Ga-Zn-O in the amorphous phase (Ga:Zn at. ratio 1:1), O atom (of a hydroxyl; neighbours Zn at 1.96 Å (which has 4 O), Zn at 2.04 Å (4 O), Zn at 2.12 Å (4 O); H at 0.979 Å; 0.98 Å from the defect) at interstitial H (charge +1; as a hydroxyl; nearest metals Zn at 2.4 Å, Zn at 2.4 Å, Zn at 2.6 Å, Ga at 2.7 Å and Zn at 2.7 Å), broadened by 1 eV, energy scale aligned to the experimental peak of ZnO; r²SCAN with half a core hole (remark: such values missed their lab check; a learned potential made the glass; includes a lasting rearrangement of the glass); O K-edge XANES onset energy at σ = 0.25 Mb: 534.17 eV; O K-edge XAS centroid (528–548 eV): 540.20 eV; position of the 1st of 2 absorption peaks at the O K edge: 539.6 eV; energy of the 2nd of 2 peaks in the O K-edge XANES: 543.0 eV
a (101) superlattice of rutile TiO2 and GeO2, 2 and 2 cation planes in turn, stress-free, space group P21/c, the ideal rutile cell's axes, single domain at 0 K and fixed strain; LDA (remark: the same calculation in r2SCAN+rVV10 missed its lab check; undoped rutile TiO2 comes out much too soft); average static dielectric constant: 30.1; static dielectric constant along the stacking direction: 23.4; static k-value in the a direction: 28.8; static relative permittivity along the b axis: 37.3; c-axis static dielectric constant: 24.2